At the TASK level, a Si dangling bond (backed by two N and one O) with P in place of the Si near the interface of SiO2 on Si3N4 (0.7 Å into the amorphous Si3N4 from interface 2) (remark: one site in one model; one charge is only metastable; the glass itself may hold the carrier; the defect moves or rebonds away from this site; the same calculation in HSE06 missed its lab check) shows a (+2/+1) charge transition level above the VBM of amorphous Si$_3$N$_4$ of -0.21 eV.

According to HSE06, a Ga dangling bond back-bonded to three N atoms near the interface of Si$_3$N$_4$ on the polar faces of GaN (0.6 Å from the Si$_3$N$_4$/Ga-face GaN(0001) interface (interface 1), on the GaN side) (remark: one site in one model; this method failed its lab check on Si and SiC) has a (0/-1) charge transition level above the VBM of amorphous Si$_3$N$_4$ of 2.58 eV and a thermodynamic transition level (0/-1), energy below the conduction band minimum of amorphous Si$_3$N$_4$ of 1.87 eV.